First-principles data

second transition state in the aqueous cleavage of the Si-Si bond of SiH2(OH)-SiH2F (a cluster model of silicon) by OH⁻, 3 further explicit waters, etchant at 1 mol/L, associative path; at this point: Si-Si breaks / B3LYP-D4/C-PCM / Si-Si bond distance (bond to the leaving group) 2.911 angstrom / imaginary frequency (absolute value) 71 cm^-1
the first transition state in the aqueous cleavage of the Si-Si bond of SiH(OH)-Si on an edge of a ten-atom cage cut from silicon and capped with H, as on a (100) face (a cluster model of silicon) by water, 3 further explicit waters, in pure water, direct path with no adduct; at this point: Si-O forms, Si-Si breaks and 2 H transfers / B3LYP-D4/C-PCM / Si-Si bond distance (bond to the leaving group) 3.283 angstrom / imaginary frequency (absolute value) 389 cm^-1 / length of the forming Si–O bond 1.701 angstrom / angle θ between the incipient bond and the bond to the leaving group (LG) 176 °
the first transition state in the aqueous cleavage of the Si-Si bond of SiH3-SiH3 (a cluster model of silicon) by HO2⁻ (keeping its O-O bond), 3 further explicit waters, etchant at 1 mol/L, associative path; at this point: Si-O forms / B3LYP-D4/C-PCM / Si-Si bond distance (bond to the leaving group) 2.346 angstrom / imaginary frequency (absolute value) 39 cm^-1 / length of the forming Si–O bond 2.178 angstrom / angle θ between the incipient bond and the bond to the leaving group (LG) 84 °
second transition state in the aqueous cleavage of the Si-Si bond of Si(SiH3)2(OH)-SiH3 (a cluster model of silicon) by HF2⁻, 6 further explicit waters, etchant at 1 mol/L, associative path; at this point: Si-Si breaks and H transfer / B3LYP-D4/C-PCM / Si-Si bond distance (bond to the leaving group) 3.755 angstrom / imaginary frequency (absolute value) 36 cm^-1
the second intermediate in the aqueous oxidation of the Si-Si bond of SiH2(OH)-Si(SiH3)2GeH3 (a cluster model of SiGe) by H2O2, 3 further explicit waters, etchant at 1 mol/L, multistep oxidation; at this point: adduct / B3LYP-D4/C-PCM / Si-Si bond distance (bond to the leaving group) 2.359 angstrom
first intermediate in the aqueous oxidation of the Si-Si bond of SiH2(OH)-SiH2CH3 (a cluster model of carbon-doped silicon) by peracetic acid, 3 further explicit waters, etchant at 1 mol/L, multistep oxidation; at this point: adduct / B3LYP-D4/C-PCM / Si-Si bond distance (bond to the leaving group) 2.352 angstrom
the third transition state in the aqueous cleavage of the Si-Si bond of SiH(SiH3)2-SiH3 (a cluster model of silicon) by OH⁻ with N(CH3)4⁺, 3 further explicit waters, etchant at 1 mol/L, its parts already together, associative path; at this point: H transfer / B3LYP-D4/C-PCM / Si-Si bond distance (bond to the leaving group) 4.040 angstrom / imaginary frequency (absolute value) 867 cm^-1
second intermediate in the aqueous cleavage of the Si-Si bond of Si(OH)2F-SiH3 (a cluster model of silicon) by F⁻, 3 further explicit waters, etchant at 1 mol/L, associative path; at this point: with the bond broken and a new group on the center / B3LYP-D4/C-PCM / Si-Si bond distance (bond to the leaving group) 4.267 angstrom
second transition state in the aqueous oxidation of the Si-Si bond of Si(OH)3-SiH3 (a cluster model of silicon) by peracetic acid, 3 further explicit waters, etchant at 1 mol/L, multistep oxidation; at this point: Si-O forms, Si-Si breaks and O-O breaks / B3LYP-D4/C-PCM / Si-Si bond distance (bond to the leaving group) 2.427 angstrom / imaginary frequency (absolute value) 376 cm^-1
transition state in the aqueous cleavage of the Si-Si bond of Si(SiH3)2(OH)-SiH3 (a cluster model of silicon) by HF, no further explicit waters, etchant at 1 mol/L, direct path with no adduct; at this point: Si-F forms, Si-Si breaks and H transfer / B3LYP-D4/C-PCM / Si-Si bond distance (bond to the leaving group) 2.659 angstrom / imaginary frequency (absolute value) 1059 cm^-1 / length of the forming Si–F bond 2.449 angstrom / angle θ between the incipient bond and the bond to the leaving group (LG) 72 °
intermediate in the aqueous cleavage of the Si-Si bond of Si(SiH3)F2-SiH3 (a cluster model of silicon) by HF with H3O⁺, 3 further explicit waters, etchant at 1 mol/L, its parts already together, associative path; at this point: adduct / B3LYP-D4/C-PCM / Si-Si bond distance (bond to the leaving group) 2.354 angstrom
first-order saddle point along the gas-phase oxidative-addition pathway from Pt(PF3)3 + Si2H6 to Pt(SiH3)2(PF3)3, singlet path / ωB97X-D3(BJ) / Si–Si distance of the bond being broken 2.40 angstrom / breaking Si···Si Mayer bond order 0.91 / Pt-Si distance (shorter forming bond) 2.84 Å / Pt-Si Mayer bond order (shorter forming bond) 0.17 / Pt-Si distance (longer forming bond) 2.95 Å / Pt-Si Mayer bond order (longer forming bond) 0.11
transition state in the aqueous cleavage of the Si-Si bond of Si(SiH3)F2-SiH3 (a cluster model of silicon) by acid hydrolysis with H3O⁺, 3 further explicit waters, etchant at 1 mol/L, direct path with no adduct; at this point: Si-O forms, Si-Si breaks and H transfer / B3LYP-D4/C-PCM / Si-Si bond distance (bond to the leaving group) 3.401 angstrom / imaginary frequency (absolute value) 77 cm^-1 / length of the forming Si–O bond 1.660 angstrom / angle θ between the incipient bond and the bond to the leaving group (LG) 73 °
first intermediate in the aqueous oxidation of the Si-Si bond of SiH2(OH)-SiH2OH (a cluster model of silicon) by H2O2, 3 further explicit waters, etchant at 1 mol/L, multistep oxidation; at this point: adduct / B3LYP-D4/C-PCM / Si-Si bond distance (bond to the leaving group) 2.364 angstrom
intermediate in the aqueous cleavage of the Si-Si bond of Si(SiH3)(SnH3)(OH)-SiH3 (a cluster model of SiGeSn) by water, 3 further explicit waters, in pure water, direct path with no adduct; at this point: with the bond broken and a new group on the center / B3LYP-D4/C-PCM / Si-Si bond distance (bond to the leaving group) 4.060 angstrom
second transition state in the aqueous cleavage of the Si-Si bond of SiH(GeH3)(SiH3)-SiH3 (a cluster model of SiGe) by OH⁻, 3 further explicit waters, etchant at 1 mol/L, associative path; at this point: Si-Si breaks / B3LYP-D4/C-PCM / Si-Si bond distance (bond to the leaving group) 2.984 angstrom / imaginary frequency (absolute value) 88 cm^-1